Computed values

* Ni2In-type MnNiGa: r²SCAN maximum local magnetic moment 3.75 μB, net magnetization 1.19 T, Fermi-level spin polarization magnitude 3 %, energy of the lowest non-ferromagnetic order relative to the ferromagnetic state 77 meV per magnetic atom
* triclinic Ca5Co3Si4O16 in P-1, no. 2: r²SCAN+U (remark: the magnetic order is undecided) maximum local magnetic moment 2.64 μB, net magnetization 0.30 T, energy of the lowest non-ferromagnetic order relative to the ferromagnetic state -1 meV per magnetic atom
* monoclinic Mn6CoRu in C2/m, no. 12: r²SCAN (remark: the magnetic order is undecided) maximum local magnetic moment 3.54 μB, net magnetization 0.00 T, Fermi-level spin polarization magnitude 0.00 %, energy of the lowest non-ferromagnetic order relative to the ferromagnetic state -262 meV per magnetic atom
* Sr2V3O9 in Cc: HSE06 maximum local magnetic moment 0.70 μB, net magnetization 0.00 T, energy of the lowest non-ferromagnetic order relative to the ferromagnetic state -3 meV per magnetic atom
* CoNi in Fd-3m: r²SCAN maximum local magnetic moment 1.95 μB, net magnetization 1.39 T, Fermi-level spin polarization magnitude 74 %, energy of the lowest non-ferromagnetic order relative to the ferromagnetic state 99 meV per magnetic atom [lab value: CoNi (Fm-3m): ordered moment 1.8 μB (for Co, neutron diffraction), saturation moment per atom 1.2 μB (extrapolated to 0 K and infinite field, magnetic induction)]
* triclinic Fe15O16 in P1, no. 1: r²SCAN+U maximum local magnetic moment 3.94 μB, net magnetization 0.14 T, energy of the lowest non-ferromagnetic order relative to the ferromagnetic state -58 meV per magnetic atom
* orthorhombic TiSe in Pnma, no. 62: r²SCAN+rVV10 maximum local magnetic moment 0.21 μB, net magnetization 0.00 T, Fermi-level spin polarization magnitude 0.00 %, energy of the lowest non-ferromagnetic order relative to the ferromagnetic state -5 meV per magnetic atom
* tetragonal Ti2VPt5 in P4/mmm, no. 123: r²SCAN maximum local magnetic moment 1.77 μB, net magnetization 0.00 T, Fermi-level spin polarization magnitude 0.00 %, energy of the lowest non-ferromagnetic order relative to the ferromagnetic state -19 meV per magnetic atom